According to PET-OMat-S (machine-learned potential), VPd2Zn [P4/mmm, no. 123] (same cell size and shape as VNi2Zn) (remark: without LO-TO splitting) has a maximum zone-center phonon frequency (no LO-TO splitting) of 353 cm^-1.
At the PET-OMAD-S (machine-learned potential) level, Cd2Zn4S3Se3 [P3m1] (remark: without LO-TO splitting) shows a maximum zone-center phonon frequency (no LO-TO splitting) of 320 cm^-1.
According to SevenNet-0 (machine-learned potential), titanium orthosilicate [I41/a, no. 88] (remark: without LO-TO splitting) has a maximum zone-center phonon frequency (no LO-TO splitting) of 870 cm^-1.
At the PBEsol level, InBSb2 [P-4m2, no. 115] (remark: without LO-TO splitting) shows a maximum zone-center phonon frequency (no LO-TO splitting) of 489 cm^-1.